Computed values

orthorhombic HfSnS4 (#74), (110) surface plane, thickness t = 7.7 Å by PBE (remark: doubtful: it includes the strain energy of another functional's geometry) => surface energy per unit area 0.4 J m⁻²
orthorhombic GaAl4P5 (#44), (100) surface plane, thickness t = 7.8 Å by PBEsol+D3(BJ) => calculated band gap E_g 1.4 eV
monoclinic Mo2CoS4 (#12), (001) surface plane, thickness t = 10.8 Å by MACE-MPA-0 (machine-learned potential) => surface energy per unit area 1.6 J m⁻²
PtPdSe2S2 (P21/c), (001) surface, 11.3 Å film by TPSS => electron affinity (EA) 4.5 eV
rhombohedral GeBi2Te4 (#160), two-dimensional crystal, layer count 1 by rev-vdW-DF2 (remark: doubtful) => ionisation energy 4.8 eV
orthorhombic GaAl2BN4 (#39) by PBE => calculated band gap E_g 3.0 eV
thortveitite-type Cd2As2O7 by HSE06@PBE => calculated minimum vertical band gap 3.789 eV
4H-Ag (P63/mmc), (0001) surface, 16.3 Å film by PBE+D4 (remark: doubtful: the k-mesh, or the interpolation on it, may be too coarse) => work function 4.5 eV [measured: Ag (phase not stated): work function 4.26 eV (relatively uncertain, photoemission)]
orthorhombic LaOBiTe2 (#67), substitutional As impurity at the Te site (As_Te) (5-fold site), 1 of 12 replaced by r2SCAN+D3(BJ)-ATM => total spin magnetic moment of the cell 1 Bohr magnetons, largest atomic spin magnetic moment 0.365 Bohr magnetons
monoclinic AgCu7O4 (#10), substitutional P impurity at the O site (P_O) (4-fold site), 1 of 8 replaced by PBEsol => lattice constant a 4.476 Å, b-axis length 5.645 Å, unit cell dimension c 6.574 Å, average nearest-neighbor distance at the 4-coordinate dopant site 2.148 Å, change in cell volume per atom 3.898 %
Te, slab model of the (0001) surface, approx. thickness 14 Å, Se instead of the outermost Te by r2SCAN => calculated band gap E_g 0.0 eV
monoclinic InAl2N3 (#8), neutral In vacancy (V_In) (site 1 of 2), cell size N_atoms = 36 by PBE => total spin magnetic moment of the cell 3.001 Bohr magnetons